(010) C4 Si3 Ti1 surface in Cm, no. 8, slab thickness = 7.8 Å; HSEsol; ionization energy: 5.3 eV